DFT-r2SCAN predicts that Zr impurity in VN (vanadium nitride) (P-6m2) (rich limits from the elemental reference phases or the onset of spontaneous vacancy formation, neglecting secondary compound phases) (remark: this method missed its lab check; this route is in doubt) has an equilibrium activation energy of diffusion by V vacancies, from its most stable site (V-rich) of 6.36 eV and an equilibrium activation energy of diffusion by V vacancies, from its most stable site (N-rich) of 3.65 eV.